{"formula": "IrAl3", "sg": "P63/mmc", "xc": "DFT-LDA", "bulk modulus B0 [GPa]": 167}
{"formula": "Sr2ZnWO6", "sg": "I4/m", "case": "(110) surface", "xc": "DFT (r2SCAN)", "surface energy per unit area [J/m^2]": 1.1}
{"formula": "β-Nb₂N(202̄1)", "sg": "No. 162", "xc": "DFT (r2SCAN)", "surface energy per unit area [J/m^2]": 2.8}
{"formula": "MgHf₃N₄", "sg": "No. 221", "xc": "r2SCAN, intrinsic part, bands filled at 300 K", "unconventional spin Hall conductivity (r²SCAN, spin polarisation along the spin flow) [ħ/e S/cm]": 0, "r2SCAN SHC [ħ/e S/cm]": -78}
{"formula": "ScHf6N", "sg": "C2/c", "case": "(110) surface", "xc": "DFT (r2SCAN)", "surface energy per unit area [J/m^2]": 2.1}
{"formula": "Cr2O(PO4)", "sg": "C2/c", "xc": "r2SCAN+U", "MFP above which phonons contribute half of κL at room temperature from the Boltzmann transport equation with r²SCAN+U [nm]": 19.7, "four-phonon contribution to the total scattering rate of heat-carrying phonons at room temperature (BTE, r2SCAN+U) [%]": 22.7, "fraction of bulk lattice thermal conductivity retained at a grain size of 50 nm (300 K, r2SCAN+U) [%]": 63.5}
{"formula": "Mo2BeB", "sg": "Amm2", "xc": "DFT (r2SCAN)", "D_calc [g/cm³]": 8.14, "formation energy with respect to competing phases [meV/atom]": -32, "atomisation energy per atom [eV/atom]": 5.75, "D(EF) [per eV per atom]": 0.42}
{"formula": "AlTaO₄(001)", "sg": "No. 12", "xc": "DFT (r2SCAN)", "surface energy per unit area [J/m^2]": 0.9}
{"formula": "CdInSbTe", "sg": "No. 160", "case": "temperature: 300, mass of: Cd, mass: 300.0", "xc": "Boltzmann equation in r2SCAN, with Cd's mass set to 300", "coherence fraction κC/(κP + κC) at room temperature from r2SCAN BTE calculations with one element's mass modified [%]": 0.73, "four-phonon scattering fraction for heat-carrying modes at room temperature from the Boltzmann transport equation with r2SCAN and an altered atomic mass for one element [%]": 22.3, "Λ50 at room temperature (phonon BTE, r2SCAN, mass of one element changed) [nm]": 117.3, "a-axis lattice thermal conductivity κ_lat at room temperature with mass substitution on one element (r2SCAN, phonon BTE) [W/m-K]": 4.91, "b-axis lattice thermal conductivity at room temperature (BTE, r2SCAN) with the atomic mass of one element changed [W/m-K]": 4.91, "lattice thermal conductivity along the c axis at room temperature (BTE, r2SCAN, one element's mass modified) [W/m-K]": 3.60}
{"formula": "monoclinic Ga₂S₃", "sg": "No. 9", "xc": "G0W0@r2SCAN (with r2SCAN's spin-orbit coupling added)", "computed direct bandgap Eg,dir (G0W0 with SOC) [eV]": 3.38, "computed Eg,dir − Eg (G0W0+SOC) [eV]": 0.00}
{"formula": "Bi₂TiO₅", "sg": "No. 36", "xc": "G0W0@r2SCAN", "onset energy of fast electron-initiated impact ionization (G0W0) [eV]": 7.63, "computed G₀W₀ QP energy gap taken as input to the ionization rates [eV]": 4.27, "onset energy of fast impact ionization for holes (G0W0) [eV]": 7.3, "electron lifetime τ(Ec + 15 eV) from G_0W_0 [fs]": 0.87}
{"formula": "BiZnO₃", "sg": "No. 146", "case": "temperature: 300", "xc": "Boltzmann equation in the hybrid HSE06", "mean frequency-normalised phonon linewidth at room temperature from HSE06 Boltzmann transport [%]": 8.20}